Au5Ag6Ga (001) surface in No. 71, 17.9 Å thick film
functional: r2SCAN+SOC
electronic density of states near the Fermi level (within about 0.2 eV): 0.247 states/eV per atom